Calculated properties

Formula & Space group & Case & Theory & Result \\
\hline
GaZnPS & R3m, #160 & - & a search for surface states (r2SCAN+rVV10) & theoretical reach of empty surface states into the gap 0.20 eV; theoretical reach of filled surface states into the gap 0.00 eV; theoretical part of the gap that surface states fill 0.20 eV \\
Ir2AlGe2 & P-3m1 & (01-12) surface & r²SCAN & work function 4.8 eV \\
PdMg₃ & P6₃cm, #185 & - & r²SCAN & net magnetic moment 0.0 μB per atom \\
Ca2HfO4 & Pbam & - & r2SCAN+rVV10 & formation energy -3.6 eV per atom \\
ZnIrTi₆ & Pm-3, #200 & (321)-oriented surface & r²SCAN & work function 3.6 eV \\
NbRuO₄ & I4₁md, #109 & bands: r2scan, kelvin: 600 & r2SCAN+DMFT on the frontier bands at 600 K, paramagnetic & paramagnet's gap by DMFT on the frontier bands 0.0 eV; paramagnet's lasting local moment along one axis by DMFT on the frontier bands 0.8 μB \\
Pd2Se3 & Pmmn & - & r2SCAN+rVV10 & density 6.30 g/cm³; energy above competing phases 35 meV/atom; cohesive energy 3.69 eV/atom \\
AlGa₇Mg₈Ag₁₆F₅₆ & C2/m, #12 & - & HSE06 & theoretical band gap 3.8 eV \\
Hf₃ScN₄ & C2/m, #12 & - & r²SCAN & shear modulus 181 GPa; Young's modulus 443 GPa \\
Rh₃NbTa₂ & Pmma, #51 & - & r²SCAN & net magnetic moment 0.0 μB per atom \\
Zr₂ScN₃ & P-3m1, #164 & - & r²SCAN & density 6.30 g/cm³; energy above competing phases 12 meV/atom; cohesive energy 7.00 eV/atom; states at Fermi level 0.26 per eV per atom \\
Zn₁₁Hf₃ & Cmmm, #65 & - & r²SCAN & formation energy -0.2 eV per atom \\